DFT results

Crystal; Space group; System; Functional; Computed VBM–CBM gap [eV]
AlSbO4; P21/c; on the lattice of ScSbO4; B1WC; 2.12